{"compound": "SrLaO4", "space_group": "Cm, No. 8", "system": "+1.5% isotropic strain within the (100) plane", "method": "r2SCAN", "strain perpendicular to the (100) plane [%]": -1.582}